Q: What does GGA-PBEsol give for Ba$_4$Tl$_3$InBi$_3$As (Cm)?
A: The conduction-band effective mass is 0.42 mₑ.

Q: What does GGA-PBEsol give for Hf$_2$ZrTaSi$_2$ (Fmm2)?
A: The minimum optical phonon frequency ω$_{min}$ at the Γ point (imaginary modes negative) is 108.6 cm-1, the λ$_{ep}$ is 0.257 and the mean free path l$_e$ of conduction electrons at 300 K is 8.078 nm.

Q: What does LAK give for RhNi$_3$Al$_4$ (Im$\bar{3}$m)?
A: The formation energy per atom is -0.71 eV atom⁻¹.

Q: What does PET-OMAD-S (machine-learned potential) give for Ga$_5$AlP$_2$Sb$_4$ (P3m1)?
A: The second-order elastic constant C$_{44}$ is 26.37 GPa, the VRH Poisson's ratio is 0.276, the calculated Vickers hardness (empirical relation) is 4.458 GPa, the polycrystalline P-wave velocity is 4.373 km/s, the isotropic aggregate V$_S$ is 2.433 km/s and the θ$_D$ from elastic constants is 273.5 K.